First-principles data

low-density a-InGaZnO$_{4}$ model with ρ = 4.75 g·cm⁻³, O atom (bonded to 3 In at 2.08 to 2.12 Å), undefected host, quenched structure no. 6 by HSE06 on r2SCAN geometries (remark: such values missed their lab check; a learned potential made the glass) -> ¹⁷O NMR quadrupolar coupling parameter C_Q 3.61 MHz